DFT results

DFT-r2SCAN predicts that diffusion of magnesium along the Σ3 (111)[1-10] symmetrical tilt grain boundary in body-centered cubic molybdenum (remark: this method missed its lab check) has a ΔE$_{seg}$ (reference: most stable solute site in bulk Mo, negative = segregation favored) of -0.63 eV.